DFT results

- rhombohedral BaCu3 in R-3m, No. 166: GGA-PBEsol electronic density of states near the Fermi level (within about 0.2 eV) 0.475 states/eV per atom, intraband plasma frequency ωp (isotropic average) 4.119 eV, intraband plasma energy for polarisation parallel to the basal plane 4.704 eV, c-axis unscreened plasma energy 2.579 eV, ⟨ρλ⟩ (orientational average) 17.20 10⁻¹⁶ Ω m², in-plane ρλ product 14.25 10⁻¹⁶ Ω m²
- Gd3GaO in Pm-3m, -1.2% uniaxial strain along [001]: GGA-PBEsol (remark: not the ground state) electronic density of states near the Fermi level (within about 0.2 eV) 1.000 states/eV per atom, DOS spin polarization near EF -50.65 %, max. atomic spin moment ms 6.895 μB, strain energy per atom 1.472 meV/atom, uniaxial normal stress (compression negative) -1.979 GPa
- VSTe in P3m1: r²SCAN+D3(BJ) electronic density of states near the Fermi level (within about 0.2 eV) 0.617 states/eV per atom, DOS spin polarization near EF 74.02 %, shear modulus (VRH average) 8.59 GPa, Young's modulus (Voigt–Reuss–Hill average) 23.50 GPa, stiffness matrix element C11 60.57 GPa, stiffness matrix element C12 49.96 GPa
- tetragonal CaMg2Ag3 in P4/mmm, No. 123: HSE electronic density of states near the Fermi level (within about 0.2 eV) 0.317 states/eV per atom, shear modulus (VRH average) 21.77 GPa, Young's modulus (Voigt–Reuss–Hill average) 57.21 GPa, stiffness matrix element C11 64.52 GPa, stiffness matrix element C12 42.21 GPa, stiffness matrix element C13 44.28 GPa
- orthorhombic Cu2GeS3 in Imm2, No. 44: LDA electronic density of states near the Fermi level (within about 0.2 eV) 0.087 states/eV per atom
- orthorhombic ordered Hf0.75Ti0.25Ir in Imm2, No. 44, -1.5% biaxial strain in the (100) plane, other dimensions held: optB88-vdW electronic density of states near the Fermi level (within about 0.2 eV) 0.687 states/eV per atom
- tetragonal Sr4As2N in I4/mmm, No. 139: HSE (remark: doubtful: the average over energy may be far from the value at the Fermi level itself, and can even change the other way) electronic density of states near the Fermi level (within about 0.2 eV) 0.533 states/eV per atom
- tetragonal MoNb2Ru3 in P4/mmm, No. 123: r²SCAN electronic density of states near the Fermi level (within about 0.2 eV) 1.196 states/eV per atom
- cubic RuRh7 in Fm-3m, No. 225, on the lattice of RuPt7: HSE (remark: doubtful) electronic density of states near the Fermi level (within about 0.2 eV) 0.968 states/eV per atom
- tetragonal HfFeNiSi2 in I-4m2, No. 119, -2.4% uniaxial strain along [001]: r²SCAN+SOC electronic density of states near the Fermi level (within about 0.2 eV) 0.537 states/eV per atom, strain energy per atom 7.059 meV/atom, uniaxial normal stress (compression negative) -6.512 GPa
- cubic Cu3BiS4 in P-43m, No. 215: HSE electronic density of states near the Fermi level (within about 0.2 eV) 0.205 states/eV per atom, shear modulus (VRH average) 25.68 GPa, Young's modulus (Voigt–Reuss–Hill average) 68.63 GPa, stiffness matrix element C11 91.09 GPa, stiffness matrix element C12 59.13 GPa, stiffness matrix element C44 35.30 GPa
- A15 Fe in Pm-3n, +2.4% biaxial strain in the (001) plane: r²SCAN electronic density of states near the Fermi level (within about 0.2 eV) 0.778 states/eV per atom, DOS spin polarization near EF -68.96 %, max. atomic spin moment ms 2.877 μB, strain energy per atom 15.78 meV/atom, avg. in-plane stress (+ = tension) 8.252 GPa; vs observed: unstrained Fe (γ, Fm-3m): ordered moment = 0.7 μB (for Fe, neutron diffraction)
- orthorhombic RuSi in Pnma, No. 62, on the lattice of PtSi: GGA-PBEsol electronic density of states near the Fermi level (within about 0.2 eV) 0.917 states/eV per atom
- Ti3MoSi2 in P-3m1, on the lattice of Ti3MoAl2: SCAN+rVV10 electronic density of states near the Fermi level (within about 0.2 eV) 0.732 states/eV per atom
- NbSi4C5 in I-4: WC electronic density of states near the Fermi level (within about 0.2 eV) 0.349 states/eV per atom
- tetragonal MgLaCu in P4/nmm, No. 129: r²SCAN electronic density of states near the Fermi level (within about 0.2 eV) 0.682 states/eV per atom, intraband plasma frequency ωp (isotropic average) 3.725 eV, intraband plasma energy for polarisation parallel to the basal plane 4.192 eV, c-axis unscreened plasma energy 2.543 eV, ⟨ρλ⟩ (orientational average) 16.74 10⁻¹⁶ Ω m², in-plane ρλ product 13.26 10⁻¹⁶ Ω m²